{"formula": "KNaBiS2", "sg": "P-1", "xc": "DD-r²SCANH with spin-orbit coupling", "excess of the least direct gap over the band gap by DD-r2SCANH [eV]": 0.25}
{"formula": "Be2SnSiAs4", "sg": "P2221", "case": "H_i center", "xc": "r²SCAN+rVV10, against HSE06's band edges", "defect's donor level, below the conduction-band bottom [eV]": 0.82, "defect's acceptor level, above the valence-band top [eV]": 0.54, "defect's deepest level, from the nearer band edge [eV]": 0.54, "formation energy of interstitial H⁺ at the valence-band top [eV]": 1.47}
{"formula": "AgCu2VO4", "sg": "C2/c", "case": "(11-1) surface", "xc": "r²SCAN", "ionization potential [eV]": 5.25}
{"formula": "MgCu2-type ZrW2", "case": "(311) surface plane", "xc": "r²SCAN", "work function [eV]": 3.93}
{"formula": "SrIr8O20", "sg": "P-421m", "xc": "a learned potential, on slabs that it relaxed and DFT didn't", "mean surface energy of the equilibrium shape, from slabs that a learned potential relaxed and DFT didn't [J/m²]": 1.31, "share of the equilibrium shape on its main form of face, from slabs that a learned potential relaxed and DFT didn't [%]": 28, "flatness of the equilibrium shape, from slabs that a learned potential relaxed and DFT didn't": 1, "elongation of the equilibrium shape, from slabs that a learned potential relaxed and DFT didn't": 1.69, "sphericity of the equilibrium shape, from slabs that a learned potential relaxed and DFT didn't": 0.93}
{"formula": "perovskite-type YRh3B", "sg": "Pm-3m", "xc": "r²SCAN", "remark": "the magnetic order is undecided", "net moment [μB per atom]": 0.11}
{"formula": "Ti3Ir2AlO", "sg": "Fd-3m", "case": "(100) surface plane", "xc": "GGA-PBEsol", "work function [eV]": 3.41}
{"formula": "Ge5O(AsO4)6", "sg": "P-31c", "xc": "r²SCAN+rVV10", "bulk modulus [GPa]": 70}
{"formula": "RbPd2Ge2", "sg": "I4/mmm", "xc": "r²SCAN+rVV10", "volume [Å³ per atom]": 23.7}
{"formula": "Hf23Ti8MoO64", "sg": "Cm", "xc": "r²SCAN", "remark": "the magnetic order is undecided", "largest atomic moment [μB]": 1.20, "magnetisation [T]": 0.02}
{"formula": "CsCuNpS3", "sg": "Cmcm", "xc": "r²SCAN", "remark": "the magnetic order is undecided", "largest atomic moment [μB]": 2.98, "magnetisation [T]": 0.22}
{"formula": "W12Ni23", "sg": "Pmm2", "case": "no spin", "xc": "r²SCAN", "energy of formation [eV per atom]": 0.03}
{"formula": "VO(AsO4)", "sg": "Cc", "case": "(010) surface plane", "xc": "r²SCAN", "surface energy [J/m²]": 0.83}
{"formula": "Ru8Al3Ge4Si3", "sg": "P4/nmm", "xc": "r²SCAN", "energy of formation [eV per atom]": -0.57}
{"formula": "Zr2Fe3Ni", "sg": "Pmma", "case": "(110) surface plane", "xc": "r²SCAN", "surface energy [J/m²]": 2.31}
{"formula": "CaLaBiO2F4", "sg": "P3m1", "xc": "PBE0", "calculated least direct gap [eV]": 6.23, "density [g/cm³]": 6.07, "energy above competing phases [meV/atom]": 34}